First-principles data

formula & symmetry & case & method & remark & result \\
\hline
HfNiGe2 & P4/nmm & (100) surface, 9.5 Å film & r²SCAN & - & density of states within about 0.2 eV of the Fermi level 0.568 states/eV per atom \\
TiHg & - & (101) surface slab, about 14 Å thick, with cadmium in place of the outermost mercury & HSE & - & density of states within about 0.2 eV of the Fermi level 0.461 states/eV per atom; spin polarisation near the Fermi level -1.57 %; largest spin moment on one atom 1.468 μB \\
Ta4GeSi & P4/mcc & (101) surface, 5.9 Å film & r2SCAN+SOC & - & density of states within about 0.2 eV of the Fermi level 0.818 states/eV per atom \\
La2AgSi3(11-20) slab & P-6m2 & film thickness 6.3 Å & r²SCAN & - & density of states within about 0.2 eV of the Fermi level 0.646 states/eV per atom \\
Ti3Nb2Ru5 & P2/m & (110) surface, 8.4 Å film & HISS & - & density of states within about 0.2 eV of the Fermi level 0.360 states/eV per atom \\
Ta5Mo4Pt(110) slab & P4/mmm & film thickness 6.8 Å & GGA-PBEsol & doubtful & density of states within about 0.2 eV of the Fermi level 0.963 states/eV per atom \\
Ti3PN & Cmcm & (110) surface, 9.1 Å film & GGA-PBEsol & - & density of states within about 0.2 eV of the Fermi level 0.761 states/eV per atom \\
GdCd3(10-10) slab & P6_3/mmc & film thickness 11.4 Å & r²SCAN & doubtful & density of states within about 0.2 eV of the Fermi level 0.601 states/eV per atom \\
Ag3Al(001) slab & C2/c & film thickness 4.7 Å & HSEsol & - & density of states within about 0.2 eV of the Fermi level 0.352 states/eV per atom \\
LuHCl & R-3m & ultrathin sheet, 2 ML & r2SCAN+D3(BJ) & - & density of states within about 0.2 eV of the Fermi level 0.130 states/eV per atom \\
Hf3IrAl3Si2 & P-62m & (10-10) surface, 11.3 Å film & HSE & - & density of states within about 0.2 eV of the Fermi level 0.380 states/eV per atom \\
Mn3Fe4 & C2/m & - & r²SCAN & - & density of states within about 0.2 eV of the Fermi level 0.574 states/eV per atom; spin polarisation near the Fermi level -49.58 %; largest spin moment on one atom 3.694 μB \\
TiMo(100) slab & Pmmn & film thickness 4.4 Å & HISS & - & density of states within about 0.2 eV of the Fermi level 0.818 states/eV per atom \\
Rh2Sn(110) slab & Pnma & film thickness 10.0 Å & HSE12 & - & density of states within about 0.2 eV of the Fermi level 0.377 states/eV per atom \\
Nb5V(100) slab & C2/m & film thickness 4.8 Å & r²SCAN & - & density of states within about 0.2 eV of the Fermi level 0.721 states/eV per atom \\
Ag2ClF2 & Fddd & (001) surface, 4.7 Å film & GGA-PBEsol & - & density of states within about 0.2 eV of the Fermi level 0.483 states/eV per atom \\